DFT results

cubic FeF3 (space group Pm-3m) | spin-polarised G0W0 from r²SCAN (with PBE+U's spin-orbit coupling added) | conduction band edge spin splitting (r2SCAN+G0W0 with SOC) 0.00 eV | G0W0 quasiparticle band gap including spin-orbit coupling (r2SCAN starting point) 5.88 eV | r2SCAN+G0W0+SOC separation between the conduction band edge and the lowest unoccupied d state 0.00 eV